HgCd<sub>2</sub>S<sub>3</sub> (Cc) was studied in r²SCAN+rVV10, where its net magnetic moment μ equals 0.00 μB/atom. Rb<sub>2</sub>AsS<sub>3</sub> (C2/m) was studied in r2SCAN, where its net magnetic moment μ equals 0.00 μB/atom. Within r2SCAN, Mg<sub>4</sub>Sn<sub>4</sub>O<sub>11</sub> (P1) is found to have a net magnetic moment μ of 0.00 μB/atom. Within r2SCAN, magnesium niobate (P4<sub>2</sub>/mnm) is found to have a net magnetic moment μ of 0.00 μB/atom. Within r2SCAN, Hf2Ir3Si4 (Cmce) is found to have a net magnetic moment μ of 0.00 μB/atom. Na<sub>6</sub>MnTe<sub>4</sub> (P6<sub>3</sub>mc) was studied in r²SCAN+rVV10, where its net magnetic moment μ equals 0.00 μB/atom. Y<sub>2</sub>SiTe (R-3m) was studied in HSE06, where its net magnetic moment μ equals 0.00 μB/atom. Within r2SCAN, YInS<sub>3</sub> (Pnma) is found to have a net magnetic moment μ of 0.00 μB/atom. Mn<sub>2</sub>Fe<sub>3</sub>Al<sub>3</sub> (Immm) was studied in r2SCAN, where its net magnetic moment μ equals 0.00 μB/atom. Mg<sub>4</sub>Ag<sub>5</sub>Cd (P4/mmm) was studied in r2SCAN, where its net magnetic moment μ equals 0.00 μB/atom. Within r2SCAN, TbRhAs (Pnma) (remark: 4f moments left out) is found to have a net magnetic moment μ of 0.00 μB/atom. RePt2 (Immm) was studied in r2SCAN, where its net magnetic moment μ equals 0.00 μB/atom.